DFT results

We ran BLYP on the (11-20) surface of Pb5S4Se in R-3m (4.3 Å film) and found that its electron affinity is 2.9 eV.
When trigonal Ge₂SbAlSe₅ in P3m1, trigonal is calculated with rev-vdW-DF2, the ΔHf is -0.4 eV atom⁻¹.